Calculated properties

Ca2MgPd2 in P4/mbm
functional: DFT (r2SCAN)
heat of formation: -0.6 eV atom⁻¹

SrYbH2Cl2 in P4mm
functional: DFT (r2SCAN)
average atomic basin volume of strontium from Bader analysis: 17.4 Å³
average atomic basin volume of ytterbium from Bader analysis: 16.4 Å³
average atomic basin volume of hydrogen from Bader analysis: 10.1 Å³
average atomic basin volume of chlorine from Bader analysis: 26.5 Å³

YPt4In4 in P63/mmc
functional: DFT (r2SCAN)
width of the hyperbolic frequency range: 0.00 eV
mean ε2 over 800–2500 nm (interband only, no Drude term): 28

Bi2Co2O7 in Fd-3m
functional: r2SCAN+U
lightness (L*): 57
CIE a*: 17
b*: 4
chroma C*: 17

HfTiGe2Sb2 in P4mm
functional: DFT (r2SCAN)
heat of formation: -0.5 eV atom⁻¹

LaHfNbO6 in P-31c
functional: DFT (r2SCAN)
main component Vzz of the EFG tensor at La: -1.94 ×10²¹ V/m²
lanthanum electric field gradient (EFG) asymmetry parameter: 0.00
magnitude of the La quadrupole coupling constant: 9.66 MHz
highest La NQR frequency: 2.07 MHz
main component Vzz of the EFG tensor at Hf: 10.1 ×10²¹ V/m²
hafnium electric field gradient (EFG) asymmetry parameter: 0.00

TbPt2Si2 in I4/mmm
functional: DFT (r2SCAN)
average volume per atom: 17 Å3/atom

La6CoRuSn2 in I4/mmm
functional: DFT (r2SCAN)
interband imaginary permittivity ε″ at 0.5 eV: 25
interband imaginary permittivity ε″ at 0.75 eV: 22
interband imaginary permittivity ε″ at 1 eV: 27
interband imaginary permittivity ε″ at 1.25 eV: 26
interband imaginary permittivity ε″ at 1.5 eV: 27
interband imaginary permittivity ε″ at 2 eV: 18